## wurtzite AlN with Lu replacing Al at the 180° domain wall on (10-10), IDB* zigzag inversion boundary, net charge 0 on the defect, defect density on the wall 1 per 93 Å²
HSE06 on r2SCAN+rVV10 geometries results
remark: not checked against measurements
defect–domain-wall binding energy (positive = attractive): 0.043 eV
absolute energy difference between the two domains: 0.000 eV